| compound | space group | system | functional | theoretical Eg [eV] |
|---|---|---|---|---|
| monoclinic TiZrK2O6 | Cm, #8 | +0.8% uniaxial deformation along [100] | DD-r2SCANH | 4.88 |